{"compound": "tetragonal LaOF", "space_group": "P4/nmm", "system": "O on F's site, in the growth that favours it most", "method": "r²SCAN with HSE06 band edges", "formation energy with Fermi level in mid gap [eV]": -0.89}
{"compound": "Cs2HgH2Br6", "space_group": "C2/m", "method": "r²SCAN+rVV10", "field gradient Vzz (Hg) [×10²¹ V/m²]": 36.0, "field gradient's asymmetry (Hg)": 0.03}
{"compound": "FeCoSb4", "space_group": "P2/m", "method": "r²SCAN + SOC", "magnetic anisotropy constant [MJ/m³]": 0.15, "magnetic anisotropy energy [meV per magnetic atom]": 0.057}
{"compound": "Ca2AuZn3", "space_group": "Fmmm", "system": "gold-197 Mössbauer spectra", "method": "r2SCAN meta-GGA", "quadrupole splitting (Au) [mm/s]": 2.80, "field gradient Vzz (Au) [×10²¹ V/m²]": 26.4, "field gradient's asymmetry (Au)": 0.01}
{"compound": "Ta2NiSe7", "space_group": "C2/m", "method": "HSE06 + SOC", "undoped Seebeck coefficient (best conducting, 300 K) [μV/K]": -19, "undoped Seebeck coefficient (second, 300 K) [μV/K]": 20}
{"compound": "PbSb2O6-type calcium metaantimonate", "space_group": "P-31m", "system": "O self-interstitial", "method": "r²SCAN with HSE06 band edges", "classical barrier to nonradiative capture (electron capture at charge +1) [eV]": 0.47}
{"compound": "CuAl3As2Se2", "space_group": "P-4m2", "method": "r²SCAN + SOC", "remark": "The undoped crystal's own electrons and holes change the coefficient by 10 μV/K or more up to 10¹⁸ per cm³ at 900 K, and the second set's often at heavier doping and lower temperature too. Those values hang on the gap, and on giving electrons and holes the same relaxation time. r2SCAN usually makes a gap too narrow. HSE06 gives these bands a gap of 1.97 eV", "undoped carriers of each sign (600 K) [per cm³]": 2.5e+14}
{"compound": "W2IrPt", "space_group": "Pmm2", "system": "iridium-193 Mössbauer spectra", "method": "r2SCAN meta-GGA", "quadrupole splitting (Ir) [mm/s]": -0.51, "field gradient Vzz (Ir) [×10²¹ V/m²]": -3.29, "field gradient's asymmetry (Ir)": 0.03}
{"compound": "Ba3CdTc2O9", "space_group": "P-3m1", "method": "r²SCAN shifted to the HSE06 gap", "refractive index at 589 nm": 2.11}
{"compound": "CaLaAg", "space_group": "I4mm", "method": "r2SCAN meta-GGA", "resistivity times mean free path along worst axis [×10⁻¹⁶ Ω m²]": 118}
{"compound": "AgMgGaTe3", "space_group": "Cm", "method": "r²SCAN+rVV10", "rms displacement along one axis at 0 K (Ag) [Å]": 0.054, "rms displacement along one axis at 0 K (Mg) [Å]": 0.064, "rms displacement along one axis at 0 K (Ga) [Å]": 0.048, "rms displacement along one axis at 0 K (Te) [Å]": 0.043}
{"compound": "RbLu(SO4)2", "space_group": "P2/c", "system": "at 300 K", "method": "r2SCAN meta-GGA", "four phonon percent of heat carrying phonons scattering": 9, "tunnelling percent of conductivity": 14}
{"compound": "Co3Rh2Pt2", "space_group": "C2/m", "method": "r²SCAN + SOC", "orbital moments (spins along b, Rh) [μB]": 0.052, "orbital moments (spins along b, Pt) [μB]": 0.095, "orbital moments (spins along [1 0 0.01], Rh) [μB]": 0.051, "orbital moments (spins along [1 0 0.01], Pt) [μB]": 0.096}
{"compound": "Ba2AuZn3Ge4", "space_group": "P-4m2", "system": "gold-197 Mössbauer spectra", "method": "r2SCAN meta-GGA", "quadrupole splitting (Au) [mm/s]": -0.48, "field gradient Vzz (Au) [×10²¹ V/m²]": -4.50, "field gradient's asymmetry (Au)": 0.00}
{"compound": "Cs3LiTi7O16", "space_group": "P1", "system": "Al incorporated on the Ti sublattice, site 1a at 0.2 0.1 0.62, in the growth that favours it most", "method": "r²SCAN with HSE06 band edges", "formation energy with Fermi level in mid gap [eV]": 0.61}
{"compound": "bulk Janus 3R-molybdenum sulfide selenide", "system": "S on the Mo site", "method": "HSE06 hybrid DFT", "transition level above valence band (0/-1) [eV]": 0.60, "transition level below conduction band (0/-1) [eV]": 0.77, "transition level above valence band (-1/-2) [eV]": 1.19, "transition level below conduction band (-1/-2) [eV]": 0.17}
{"compound": "NbCoCuAl", "space_group": "F-43m", "method": "r²SCAN + SOC", "magnetic anisotropy constant [MJ/m³]": -0.31, "magnetic anisotropy energy [meV per magnetic atom]": -0.10}
{"compound": "SrTiN2", "space_group": "P4/nmm", "system": "Nb incorporated on the Ti sublattice, in the growth that favours it most", "method": "r²SCAN with HSE06 band edges", "remark": "further charges may be stable", "formation energy with Fermi level at valence band top (charge +1) [eV]": -1.84, "formation energy with Fermi level at valence band top (charge 0) [eV]": 0.11}
{"compound": "Ga2Al2As2O9", "space_group": "Pbam", "system": "at 300 K", "method": "r2SCAN meta-GGA", "lattice thermal diffusivity [mm²/s]": 2.9, "heat capacity weighted anharmonic linewidth percent of frequency": 1.9}
{"compound": "LaIrAs", "space_group": "P63/mmc", "method": "r2SCAN meta-GGA", "field gradient Vzz (Ir) [×10²¹ V/m²]": 29.0, "field gradient's asymmetry (Ir)": 0.00}
{"compound": "tantalum phosphide (001)/antimony selenide (100) interface", "method": "r²SCAN+rVV10", "interface dipole [eV]": -0.49}
{"compound": "TiV6Sn6", "space_group": "P6/mmm", "system": "tin-119 Mössbauer spectra", "method": "r2SCAN meta-GGA", "mean isomer shift against CaSnO3 or SnO2 [mm/s]": 1.79}
{"compound": "FeAu2", "space_group": "C2/m", "method": "r²SCAN + SOC", "orbital moments (spins along [0.98 0 1], Fe) [μB]": 0.044, "orbital moments (spins along [−0.47 0 1], Fe) [μB]": 0.009}
{"compound": "La2ZnGe", "space_group": "P21/m", "method": "r2SCAN meta-GGA", "energy of formation [eV/atom]": -0.67}
{"compound": "LiBaAuSe2", "space_group": "Cmme", "system": "gold-197 Mössbauer spectra", "method": "r²SCAN+rVV10", "quadrupole splitting (Au) [mm/s]": -4.91, "field gradient Vzz (Au) [×10²¹ V/m²]": -42.4, "field gradient's asymmetry (Au)": 0.75}
{"compound": "FeCoNi6", "space_group": "P4/mmm", "method": "r²SCAN + SOC", "orbital moments (spins along c, Fe) [μB]": 0.050, "orbital moments (spins along c, Co) [μB]": 0.071, "orbital moments (spins along a, Fe) [μB]": 0.053, "orbital moments (spins along a, Co) [μB]": 0.079}
{"compound": "Ca2Ir2Sn", "space_group": "C2/c", "method": "r2SCAN meta-GGA", "field gradient Vzz (Ir) [×10²¹ V/m²]": -14.5, "field gradient's asymmetry (Ir)": 0.69}
{"compound": "AgMnF6", "space_group": "P-1", "method": "r²SCAN+U", "rms displacement along one axis at 0 K (Ag) [Å]": 0.041, "rms displacement along one axis at 0 K (Mn) [Å]": 0.041, "rms displacement along one axis at 0 K (F) [Å]": 0.067}
{"compound": "Fe6Si", "space_group": "R-3m", "method": "r²SCAN + SOC", "orbital moments (spins along c, Si) [μB]": -0.002, "orbital moments (spins along a, Si) [μB]": -0.002}
{"compound": "Cu2HgGeSe2S2", "space_group": "C2", "method": "r2SCAN meta-GGA", "rms displacement at 298 K (S, a) [Å]": 0.097, "rms displacement at 298 K (S, b) [Å]": 0.101, "rms displacement at 298 K (S, c) [Å]": 0.102}
{"compound": "Ni2Rh2IrPt2", "space_group": "C2/m", "method": "r²SCAN + SOC", "orbital moments (spins along [1 0 0.43], Ni) [μB]": 0.056, "orbital moments (spins along [1 0 0.43], Rh) [μB]": 0.067, "orbital moments (spins along [1 0 0.43], Ir) [μB]": 0.045, "orbital moments (spins along [1 0 0.43], Pt) [μB]": 0.058, "orbital moments (spins along [−0.13 0 1], Ni) [μB]": 0.040, "orbital moments (spins along [−0.13 0 1], Rh) [μB]": 0.051}
{"compound": "HgVO3", "space_group": "P-1", "method": "r²SCAN + SOC", "undoped conductivity over relaxation time (best conducting, 900 K) [×10¹⁸ per Ω m s]": 6e-05, "undoped conductivity over relaxation time (second, 900 K) [×10¹⁸ per Ω m s]": 1.9e-05, "undoped conductivity over relaxation time (third, 900 K) [×10¹⁸ per Ω m s]": 9.8e-06}